DFT results

Calculations on InKI3 (#148) with DFT-PBEsol yield a θD^el of 100.0 K.
With DFT-PBEsol, we obtain for Zr3Nb3Ir2 (Pmm2) a θD^el of 317.8 K.
With DFT-PBEsol, we obtain for SnPdCa (#14) a θD^el of 183.9 K.
Calculations on K2H2Te (C2/c) with AM05 yield a θD^el of 180.2 K.
With optB88-vdW, we obtain for TlPd2Pt (#123) a θD^el of 196.0 K.
Calculations on MgFeIr2 (Fm-3m) with DFT-PBEsol yield a θD^el of 372.2 K.
With DFT (r2SCAN), we obtain for FeCuBr2I2 (#1) a θD^el of 123.5 K.
Calculations on SrMg2Ti2O7 (P1) with rigid-ion Morse (force field) yield a θD^el of 625.9 K.
With DFT-PBEsol, we obtain for CaZrN2 (R-3m) a θD^el of 713.3 K.
Calculations on Cd2SnCaO4 (#39) with MACE-MPA-0+D3(BJ) (machine-learned potential) yield a θD^el of 302.5 K.
With DFT-PBEsol, we obtain for AlAgGeSe4 (#82) a θD^el of 223.8 K.
Calculations on RbK2Cu3Bi2 (R-3m) with DFT (r2SCAN) yield a θD^el of 151.8 K.
With DFT-PBEsol, we obtain for aluminum telluride (#44) a θD^el of 198.2 K.
With DFT (LDA), we obtain for ordered Mg0.5Hg0.5S (#156) a θD^el of 191.1 K.
Calculations on AlB4N5 (I-4) with DFT-PBEsol yield a θD^el of 1529 K.
With DFT-PBEsol, we obtain for FeB-type hafnium monosilicide a θD^el of 405.7 K.